DFT results

SiO2 glass with six Si atoms per OH group (represented by Si36O75H6), reaction Si-OH + CH3OH → Si-OCH3 + H2O of one molecule with one Si-OH bond, at one 1.61 Å bond picked for a low transition state, with the attacked Si bonded to 4 O, and the leaving O to 1 H and 1 Si at an angle of 121° to the bond, in the product
functional: r²SCAN+rVV10
remark: the glass is a bond-switching model
separation between the Si under attack and the incoming molecule's O: 1.59 angstrom